compound; theory; remark; log10 of an upper bound on the high-pressure rate constant in s⁻¹ (200 °C); log10 of an upper bound on the high-pressure rate constant in s⁻¹ (300 °C); log10 of an upper bound on the high-pressure rate constant in s⁻¹ (400 °C)
gas-phase reaction PCl2(NMe2) → PCl2 + NMe2; a collision-limit estimate on ωB97M(2)//PBE0-D3(BJ); not checked against measurements; -15.1; -9.1; -4.9
gas-phase reaction Ir(MeCp)(CO)2 → Ir(MeCp)(CO) + CO; a collision-limit estimate on ωB97M-V//PBE0-D3(BJ); "not checked against measurements; a ground state's spin is unsure"; -11.2; -6.0; -2.4
gas-phase reaction CH3Br → CH2Br + H; a collision-limit estimate on r²SCAN-D4//PBE0-D3(BJ); not checked against measurements; -26.6; -18.9; -13.4
gas-phase reaction Ru(iPrCp)2 → Ru(iPrCp) + iPrCp; a collision-limit estimate on CCSD(T)//PBE0-D3(BJ); not checked against measurements; -45.1; -33.2; -24.9
gas-phase reaction [Li(NEtMe)]2 → 2 Li(NEtMe); a collision-limit estimate on ωB97M-V//PBE0-D3(BJ); not checked against measurements; -5.3; -1.0; 2.0
gas-phase reaction SbMe → Sb + Me; a collision-limit estimate on PBE0-D3(BJ); not checked against measurements; -7.2; -3.2; -0.4
gas-phase reaction [V(OH)4]2 → 2 V(OH)4; a collision-limit estimate on ωB97M(2)//PBE0-D3(BJ); "not checked against measurements; a ground state's spin is unsure"; 9.2; 11.2; 12.5
gas-phase reaction [AlH2(NMe2)]2 → 2 AlH2(NMe2); a collision-limit estimate on ωB97M-V//PBE0-D3(BJ); not checked against measurements; -5.7; -1.3; 1.7
gas-phase reaction Ru(EtCp)Et(CO)2 → Ru(EtCp)(CO)2 + Et; a collision-limit estimate on PBE0-D3(BJ); not checked against measurements; -2.5; 1.5; 4.3
gas-phase reaction [InMe2F]2 → 2 InMe2F; a collision-limit estimate on ωB97M-V//PBE0-D3(BJ); not checked against measurements; -2.7; 1.0; 3.6
the gas-phase reaction Hf(NH2)(NMe2)3 → Hf(NH2)(NMe2)2 + NMe2; a collision-limit estimate on PBE0-D3(BJ); not checked against measurements; -21.4; -14.3; -9.3
gas-phase reaction GaCl2(OtBu) → GaCl2 + OtBu; a collision-limit estimate on PBE0-D3(BJ); not checked against measurements; -18.4; -11.8; -7.1